DFT results

joint attack of aqueous H3PO4 and H3O⁺ on cluster-modeled low-k organosilicate (Si(CH3)(OH)2-OSi(OH)3) with Si-O bond rupture (explicit solvation by 3 extra waters, 1 molar etchant in preassociated form, associative channel) was studied in PBE0-D3(BJ)/SMD//B3LYP-D4 (remark: this method missed its lab check), where its reactant-complex free energy at 25 °C, referenced to the free reactants equals 2.8 kJ/mol, its free energy of TS1 (Si–O formation with H transfer) relative to the isolated reactants at 25 °C equals 58.7 kJ/mol, its Gibbs free energy of the first intermediate (adduct) relative to the separated reactants at 25 °C equals 45.4 kJ/mol, its free energy of the hydrogen-transfer transition state TS2 with respect to the isolated reactants at 25 °C equals 73.3 kJ/mol, its G(INT2, adduct) − G(separated reactants) at 25 °C equals 73.5 kJ/mol and its ΔG‡ for Si-O bond cleavage via TS3 measured from the separated reactants at 25 °C equals 81.7 kJ/mol.
An In atom (bonded to 4 O; 3.66 Å from the defect) at an O vacancy with one H 2.5 Å away (charge -1; as H on metal; the missing O was bonded to 1 In and 3 Zn; the metals nearest to the vacant site are Zn at 1.5 Å, Zn at 1.7 Å, In at 2.1 Å, Zn at 2.1 Å and Zn at 3.1 Å) in amorphous In-Zn mixed oxide with a molar In-to-Zn ratio of 1:3 was studied in HSE06 on r2SCAN geometries (remark: such values missed their lab check, which had only other elements; a learned potential made the glass; it may ionize in a larger cell; metals trap two of the electrons, and in HSE06 such forms are almost never as stable as charge +1; the sign means little, as η is near 1), where its ¹¹⁵In NMR quadrupolar coupling parameter C_Q equals -169 MHz.
Within rev-vdW-DF2, the band of the torsion of OH bonded to Si (one mode per cell) at the reacting site after the step O-HfCl3* + iPrOH → O-HfCl2(OiPr)* + HCl (earlier: HfCl4 binds at O-H and loses Cl as HCl) on α-cristobalite SiO2(101) slab bearing 4.9 single silanols (≡Si-OH) per square nanometer of surface (cell covering 1.6 square nanometres) (remark: such values missed their lab check in r2SCAN+rVV10; the product may have lower forms) is found to have a harmonic frequency of 534 cm^-1.
Within r²SCAN, an extra K atom in amorphous W4N (relaxed from the largest voids, mean over sites) (remark: this method missed its lab check; a learned potential made the glass; single hops understate the barrier to diffusion) is found to have a minimum migration energy for one hop of 3.41 eV and a solution energy at the easiest hop's saddle against bulk K of 7.67 eV.
Within TASK on r2SCAN geometries, GaAlAs2:Si (P-4m2, [Si] = 3.4×10²⁰ cm⁻³, 1.56% of As sites) (ordered alloy, neutral dopants in a periodic supercell, undoped r2SCAN lattice parameters, without SOC) (remark: not checked against measurements) is found to have a VBM energy of the doped crystal relative to the pristine VBM, after alignment at the host cores of 0.100 eV, a valence-band-edge spectral weight after doping of 88 %, a Si share of the VB edge of 5.2 %, a ΔE_CBM (doped minus undoped, host cores aligned) of 0.036 eV, a conduction-band-edge spectral weight after doping of 99 % and a projection of the CBM state onto Si of 0.2 %.
Y- and H-doped o-ZrO2 (Pca2₁), Y on 3.12% of cation sites and H on 1.56% of anion sites (σ = 0, Zr31YO63H SQS (one configuration), monodomain, direction 1 = longest axis, direction 3 = +P defined from the fluorite structure) was studied in HSE (remark: not checked against measurements), where its elastic stiffness coefficient c11 (Voigt notation) equals 347 GPa, its elastic stiffness coefficient c22 (Voigt notation) equals 398 GPa, its elastic stiffness coefficient c33 (Voigt notation) equals 392 GPa, its elastic stiffness coefficient c23 (Voigt notation) equals 130 GPa, its elastic stiffness coefficient c13 (Voigt notation) equals 100 GPa and its elastic stiffness coefficient c12 (Voigt notation) equals 134 GPa.
substitutional Mn on Mo sites at the MoSi2(110)/TaN(0001) interface (tetragonal MoSi2, Ta-terminated WC-type TaN) (substitutional at the Mo site under greatest compression, 0.71 nm² per solute, 4:9 supercell matching, rotation 0.1°, in-plane strain in TaN of 2.8% and 2.5%) was studied in r²SCAN (remark: not checked against measurements; an idealized interface, with no sites tried inside the TaN), where its E_seg relative to a substitutional site in bulk MoSi2 (negative if bound) equals 0.00 eV.
A surface Hf atom (bonded to 6 O, and to N of the adsorbate; 1.9 Å below the adsorbate-free surface's top heavy atom) beside reacted Hf(NMe2)4 (split into C6H19HfN3 (with H from the slab, on Hf and O) and C2H7N (with H from the slab, with no bond to the surface)) on HfO2(-111) (monoclinic, hydroxylated, 2.3 terminal OH + 2.3 bridging OH + 2.3 H2O per nm²) (areal coverage of 0.76 per square nanometer) was studied in PBEsol ΔSCF on r2SCAN+rVV10 geometries (remark: its lab check passed, but had no case like this; other products may be lower; less sure for a transition metal in a compound), where its ΔE_B(Hf 4f7/2) relative to the substrate line equals -0.07 eV.